Nb4VS8 in P6_3/mmc, (10-11) surface plane, terminated by a half layer of S over 2 S and 4 Nb
functional: r²SCAN
work function φ: 4.66 eV

SrCu2Ge2 in I4/mmm, (001) surface plane, terminated by Ge over 2 Cu
functional: r²SCAN
work function φ: 4.67 eV